| compound | space group | case | functional | remark | result |
|---|---|---|---|---|---|
| niobium nitride (NbN) | P-6m2 | dissolved Bi, Δμ_i ≤ 0 and vacancy E_f ≥ 0 as the only bounds on the rich limits, no limits from other compounds | DFT (r2SCAN) | this method missed its lab check | equilibrium activation energy Q for diffusion via Nb vacancies in the Nb-rich limit, measured from its lowest-energy site 6.22 eV; equilibrium activation energy Q for diffusion via Nb vacancies in the N-rich limit, measured from its lowest-energy site 3.56 eV |
| NbC | Fm-3m | dissolved Zr, rich limits set by the pure elements or spontaneous vacancies, ignoring other compounds | optB86b-vdW on r²SCAN geometries | the same calculation in r2SCAN missed its lab check; this route is in doubt | equilibrium activation energy Q for diffusion via Nb vacancies in the Nb-rich limit, measured from its lowest-energy site 8.66 eV; equilibrium activation energy Q for diffusion via Nb vacancies in the C-rich limit, measured from its lowest-energy site 8.53 eV |